First-principles data

## rhombohedral Ga5As4Sb (R3m), pressurized to 1.5 GPa
r2SCAN meta-GGA results
atomic volume: 23 Å³ per atom

## monoclinic C2H3AuClN (P21/m)
optB86b-vdW results
calculated bandgap: 3.4 eV

## monoclinic intermetallic Ir2Cu2Pd (C2/m)
LAK results
remark: doubtful: it includes the strain energy of another functional's geometry
excess enthalpy over a mechanical mixture of R-3m Ir2Pd3 and R-3m Ir2Cu3: -44.57 meV atom⁻¹

## monoclinic intermetallic La2ZnIn3 (Cm)
BEEF-vdW results
density of states within about 0.2 eV of the Fermi energy: 0.779 states/eV per atom